Compound; Symmetry; Method; Cell volume per atom [A^3/atom]
orthorhombic Hf2ZrPt3Al3; No. 38; r2SCAN; 17
orthorhombic Y2CoIn; No. 63; PBEsol; 23
trigonal ordered Sn0.75Si0.25O2; No. 156; MS2; 25
orthorhombic ScHfAg; No. 62; MACE-MPA-0 (machine-learned potential); 21
orthorhombic SrCaNH; No. 74; HSE06; 18
orthorhombic NbReS2Te2; No. 44; PBEsol; 22
Pd8Ag; C2/m; PBEsol; 15
CsRb3Cd4O2Se4; P1; HSE06; 29
rhombohedral CoPdGe2Si2; No. 160; r2SCAN; 15
HfTiGe2O8; Imm2; PBEsol; 10
monoclinic ordered In0.875Ga0.125Se; No. 8; MACE-MPA-0+D3(BJ) (machine-learned potential); 29
rhombohedral CoNi3; No. 166; r2SCAN; 11